Within DFT (r2SCAN), the (10-10) facet of TiCoAl (P-62m, #189) (13.9 Å film) (remark: doubtful: the cells may differ in a second way, such as a distortion that only some of them made, so their differences needn't come from the stated change) is found to have a work function of 4.5 eV.